With LAK on r2SCAN geometries, we obtain for a Zn atom (bonded to 5 O; 3.82 Å from the defect) at an O vacancy holding one H (charge -1; as H on metal; the missing O was bonded to 2 In and 1 Ga; nearest metals In at 1.6 Å, In at 2.0 Å, In at 2.9 Å, In at 3.5 Å and Ga at 3.5 Å) in amorphous InGaZnO4 of low density (5.24 g/cm³) (remark: such values missed their lab check; a learned potential made the glass; metals trap two of the electrons, and in HSE06 such forms are almost never as stable as charge +1) a C_Q(⁶⁷Zn) of 8.9 MHz.